{"formula": "gas-phase oxidative addition of SiH₂Cl₂ to W(CO)₅ to form WH(SiHCl₂)(CO)₅", "xc": "r2SCAN-D4//ωB97X-D3(BJ)", "remark": "the same calculation in ωB97M-V missed its lab check on activation energies", "activation enthalpy at 298 K relative to the separated reactants on the singlet surface [kJ mol⁻¹]": -23.4}
{"formula": "gas-phase reaction Y(OtBu)3 + NH3 → Y(NH2)(OtBu)2 + tBuOH", "xc": "PBE0-D3(BJ)", "remark": "not checked against measurements; the saddle lies below the separated products; the reactants first form a complex; the barrier from the reactants' complex may be much higher", "enthalpy of activation at 298 K (one step, relative to separated reactants) [kJ mol⁻¹]": -38.0, "Eyring activation entropy of one step at 298 K and 1 bar, with separated reactants as reference [J/(mol K)]": -177}
{"formula": "the gas-phase reaction HfCpCl3 + cyclo[NHSiH2NHSiH2] → Hf(NHSiH2NHSiH2(cyclo[CHCHCHCHCH]))Cl3", "case": "second reactant: a molecular model of a silazane ring of two Si; surface modeled: silicon nitride", "xc": "PW6B95-D3(BJ)//ωB97X-D3(BJ)", "remark": "not checked against measurements; another of the model's groups binds in the highest saddle, which may lie too low; a structure keeps a stray imaginary mode", "activation enthalpy at 298 K relative to the separated reactants on the singlet surface [kJ mol⁻¹]": 70.8}
{"formula": "gas-phase reaction Se(OtBu)2 + NH3 → Se(NH2)(OtBu) + tBuOH", "xc": "PBE0-D3(BJ)//ωB97M-V", "remark": "not checked against measurements; the barrier from the reactants' complex may be much higher", "enthalpy of activation at 298 K (one step, relative to separated reactants) [kJ mol⁻¹]": 137.8}
{"formula": "the gas-phase reaction SiCl3CH3 → SiCl2CH2 + HCl", "xc": "ωB97M-V//PBE0-D3(BJ)", "remark": "this method missed its lab check on main-group barriers; the saddle lies below the separated products", "ΔH‡_298 (single step) [kJ mol⁻¹]": 343.5}
{"formula": "gas-phase reaction Zr(NEt2)4 → Zr(NHEt)(NEt2)3 + C2H4", "xc": "ωB97M-V//PBE0-D3(BJ)", "remark": "not checked against measurements", "ΔH^‡(298 K), single step [kJ mol⁻¹]": 259.9, "ΔG^‡ for one step at 298 K, 1 bar [kJ mol⁻¹]": 265, "ΔG^‡ for one step at 500 K, 1 bar [kJ mol⁻¹]": 267, "ΔG^‡ for one step at 700 K, 1 bar [kJ mol⁻¹]": 268}
{"formula": "gas-phase reaction Si(tBu)F3 → SiHF3 + Me2C=CH2", "xc": "CCSD(T)//PBE0-D3(BJ)", "remark": "not checked against measurements", "ΔH^‡(298 K), single step [kJ mol⁻¹]": 354.2}
{"formula": "gas-phase reaction ZrCl4 + HF → ZrFCl3 + HCl", "xc": "ωB97M(2)//PBE0-D3(BJ)", "remark": "not checked against measurements; the reactants first form a complex; the barrier from the reactants' complex may be much higher", "enthalpy of activation at 298 K (one step, relative to separated reactants) [kJ mol⁻¹]": 1.6}
{"formula": "gas-phase reaction Ir(iPr-amd)(C2H4)2 + NH3 → Ir(NH2)(C2H4)2 + HiPr-amd", "case": "iPr-amd: N,N'-diisopropylacetamidinato", "xc": "PBE0-D3(BJ)", "remark": "not checked against measurements; the saddle lies below the separated products; the barrier from the reactants' complex may be much higher", "enthalpy of activation at 298 K (one step, relative to separated reactants) [kJ mol⁻¹]": -3.4, "Eyring activation entropy of one step at 298 K and 1 bar, with separated reactants as reference [J/(mol K)]": -167}
{"formula": "gas-phase reaction PH2(NiPr2) → PH + HNiPr2", "xc": "r2SCAN-D4//PBE0-D3(BJ)", "remark": "not checked against measurements; the products need a change of spin", "ΔH^‡(298 K), single step [kJ mol⁻¹]": 198.5}
{"formula": "reaction Ti(CH₃)Cl₃(g) + Si₂H₆(g) → Ti(SiH₃)(CH₃)Cl₂(g) + SiH₃Cl(g)", "xc": "PW6B95-D3(BJ)//ωB97X-D3(BJ)", "remark": "not checked against measurements", "activation enthalpy at 298 K relative to the separated reactants on the singlet surface [kJ mol⁻¹]": 154.1}
{"formula": "gas-phase protolysis MoH2Cp2 + HCOOH → MoH2(HCOO)Cp + CpH", "xc": "ωB97M-V//ωB97X-D3(BJ)", "remark": "this method missed its lab check on activation energies", "298 K activation enthalpy for the triplet channel measured from the separated-reactant asymptote [kJ mol⁻¹]": 193.4}